Computed values

amorphous InGaZnO4 of low density (4.75 g/cm³), O atom (bonded to 1 In and 3 Ga; to 1 In and 2 Ga without the defect; 2.81 Å from the defect) at an O vacancy holding one H (charge -1; as H on metal; the missing O was bonded to 2 In, 1 Ga and 1 Zn; nearest metals Zn at 2.1 Å, Ga at 2.2 Å, In at 2.6 Å, Ga at 3.2 Å and In at 3.2 Å) by LAK on r²SCAN geometries (remark: such values missed their lab check; a learned potential made the glass; it may ionize in a larger cell; metals trap two of the electrons, and in HSE06 such forms are almost never as stable as charge +1; includes a lasting rearrangement of the glass) -> NQCC C_Q for ¹⁷O 2.52 MHz
a-InGaZnO (In:Ga:Zn = 4:2:3), O atom (bonded to 1 In, 1 Ga and 2 Zn at 1.85 to 2.33 Å), melt-quench model no. 3, without defects by r²SCAN (remark: such values missed their lab check; a learned potential made the glass) -> NQCC C_Q for ¹⁷O 2.09 MHz, electric-field-gradient (EFG) asymmetry η 0.37
amorphous In-Ga-Zn oxide (In:Ga:Zn = 4:1:1), O atom (bonded to 3 In and 1 Ga; 2.25 Å from the defect) at interstitial H (charge -1; as H on metal; nearest metals In at 1.7 Å, In at 2.1 Å, In at 3.1 Å, Ga at 3.2 Å and Ga at 3.4 Å) by LAK on r²SCAN geometries (remark: such values missed their lab check; a learned potential made the glass; usually not the lowest form at this charge) -> NQCC C_Q for ¹⁷O 1.92 MHz